{"compound": "Al₂IrCu₃Ta₂", "space_group": "P4mm", "method": "MACE-MPA-0 (machine-learned potential)", "C44 [GPa]": 108.4, "VRH Poisson's ratio": 0.304, "v_L (polycrystal) [km s⁻¹]": 4.883, "polycrystalline transverse sound velocity [km s⁻¹]": 2.593, "Debye temperature Θ_D from the average sound velocity [K]": 356.6}
{"compound": "Al₂Ga₂P₃Sb", "space_group": "P3m1", "method": "GGA-PBEsol", "C44 [GPa]": 32.13, "VRH Poisson's ratio": 0.281, "Vickers hardness (empirical model) [GPa]": 5.744, "v_L (polycrystal) [km s⁻¹]": 5.722, "polycrystalline transverse sound velocity [km s⁻¹]": 3.158, "Debye temperature Θ_D from the average sound velocity [K]": 372.7}
{"compound": "Hg5Se2Te3", "space_group": "R3m", "method": "GGA-PBEsol", "C44 [GPa]": 12.25, "VRH Poisson's ratio": 0.359, "v_L (polycrystal) [km s⁻¹]": 2.824, "polycrystalline transverse sound velocity [km s⁻¹]": 1.323, "Debye temperature Θ_D from the average sound velocity [K]": 139.2}
{"compound": "Zr₂Ta₂GeSi", "space_group": "P4mm", "method": "PET-MAD-S 1.6 (machine-learned potential)", "C44 [GPa]": 43.79, "VRH Poisson's ratio": 0.365}